Simulation summary

Within DFT-LDA, a (11-20) slab of Al1 As1 In1 P1 (R3m, rhombohedral) (4.1 Å film) is found to have a surface energy of 0.70 J/m². Within GGA-PBEsol, a (110) slab of B2 TiFe (12.4 Å film) is found to have a surface energy of 2.83 J/m². A (100) slab of Fe-Co-Pd compound FeCoPd (I4mm, tetragonal) (5.6 Å film) was studied in AM05 (remark: doubtful: it includes the strain energy of another functional's geometry), where its surface energy equals 2.13 J/m². A (001) slab of anatase-type SnO2 (I41/amd, tetragonal) (20.8 Å film) was studied in GGA-PBE, where its surface energy equals 1.39 J/m². A (0001) slab of GdCl3 (gadolinium chloride) (P63/m, hexagonal) (4.0 Å film) was studied in GGA-PBEsol, where its surface energy equals 0.09 J/m². A (11-20) slab of In-Au-Pd-Sn compound InAuPdSn (P3m1, trigonal) (4.2 Å film) was studied in GGA-PBE (remark: doubtful: it includes the strain energy of another functional's geometry), where its surface energy equals 0.68 J/m². The (010) surface of NbAs2 (C2/m) (6.8 Å film) was studied in GGA-PBE, where its surface energy equals 1.50 J/m². The (110) surface of NbP (I41md) (3.5 Å film) was studied in GGA-PBE (remark: doubtful: it includes the strain energy of another functional's geometry), where its surface energy equals 2.09 J/m². Within MACE-MPA-0 (machine-learned potential), a (11-20) slab of ordered In0.5Ga0.5As (P3m1, trigonal) (8.4 Å film) is found to have a surface energy of 0.41 J/m². Within GGA-PBE, a (110) slab of zinc-blende GaSb (F-43m, cubic) (4.3 Å film) (remark: doubtful: it includes the strain energy of another functional's geometry) is found to have a surface energy of 0.34 J/m². A (001) slab of MnP-type MoAs (9.7 Å film) was studied in GGA-PBE, where its surface energy equals 1.93 J/m². Within r2SCAN meta-GGA, the (100) surface of Sc3In2N5 (C2/m) (13.8 Å film) is found to have a surface energy of 2.61 J/m². A (111) slab of La-Bi compound LaBi3 (Pm-3m, cubic) (11.6 Å film) was studied in GGA-PBE, where its surface energy equals 0.42 J/m². Within GGA-PBEsol, a (010) slab of FeNiB2 (iron nickel boride) (Pmn21, orthorhombic) (15.3 Å film) is found to have a surface energy of 2.81 J/m². Within GGA-PBE, a (010) slab of Ag-In-Sn compound AgInSn (Cm, monoclinic) (10.6 Å film) is found to have a surface energy of 0.44 J/m². The (111) surface of LiGa3 (Pm-3m) (4.6 Å film) was studied in PET-OMat-S (machine-learned potential), where its surface energy equals 0.44 J/m². A (010) slab of IrPtSi2 (iridium platinum silicide) (Pmc21, orthorhombic) (12.0 Å film) was studied in GGA-PBEsol, where its surface energy equals 2.43 J/m². A (10-10) slab of Mn-Ir compound Mn3Ir (P63/mmc, hexagonal) (4.4 Å film) was studied in PET-OMat-S (machine-learned potential), where its surface energy equals 2.65 J/m². A (100) slab of Ni-Fe compound NiFe (P4/nmm, tetragonal) (3.7 Å film) was studied in GGA-PBE, where its surface energy equals 2.32 J/m². A (111) slab of L12 Ni3Fe (6.0 Å film) was studied in GGA-PBE (remark: doubtful: it includes the strain energy of another functional's geometry), where its surface energy equals 2.02 J/m². A (110) slab of Nb4V2C3 (niobium vanadium carbide) (C2/m, monoclinic) (6.0 Å film) was studied in MACE-MPA-0 (machine-learned potential), where its surface energy equals 2.71 J/m². Within PW91, a (11-20) slab of Pb1 S1 Sn1 Te1 (R3m, rhombohedral) (8.8 Å film) (remark: doubtful: it includes the strain energy of another functional's geometry) is found to have a surface energy of 0.18 J/m². Within GGA-PBEsol, a (001) slab of bcc Fe (7.1 Å film) (remark: doubtful: it includes the strain energy of another functional's geometry) is found to have a surface energy of 3.23 J/m². In the lab, Fe (α (bcc), Im-3m) shows a mean surface energy of 2.2 J/m². Within PET-OMAD-S (machine-learned potential), a (11-20) slab of ordered Ta0.5Nb0.5C (P-6m2, hexagonal) (5.5 Å film) is found to have a surface energy of 2.21 J/m².